Computed values

| formula | space group | system | method | result |
|---|---|---|---|---|
| Ni5 Si8 Zr3 | No. 25 | under an applied pressure of 2 GPa | DFT (PBE) | DOS within ~0.4 eV of EF 0.489 states/eV per atom |
| Ba1 P1 Pt1 | No. 198 | +3% strain applied along the [111] axis | vdW-DF-C09 | DOS within ~0.4 eV of EF 0.404 states/eV per atom |
| TaW2Mo3C6 | P3m1 | - | revTPSS | DOS within ~0.4 eV of EF 0.282 states/eV per atom |
| Co1 Ir2 Pd1 Si8 | No. 166 | - | DFT (r2SCAN) | DOS within ~0.4 eV of EF 0.267 states/eV per atom |
| Co3 Ni1 Si8 | No. 12 | +1% strain applied along the [010] axis | DFT (PBEsol) | DOS within ~0.4 eV of EF 0.283 states/eV per atom; E_strained − E_unstrained 0.868 meV atom⁻¹; applied uniaxial stress (σ > 0 for tension) 2.219 GPa |
| Co2 Cu1 Te4 | No. 227 | - | DFT-LDA | DOS within ~0.4 eV of EF 0.484 states/eV per atom |
| Cs1 O12 Os4 Tl1 | No. 119 | - | DFT (PBE) | DOS within ~0.4 eV of EF 0.542 states/eV per atom |
| C3 N4 Nb2 Ti5 | No. 160 | under an applied pressure of 8 GPa | vdW-DF-cx | DOS within ~0.4 eV of EF 0.332 states/eV per atom |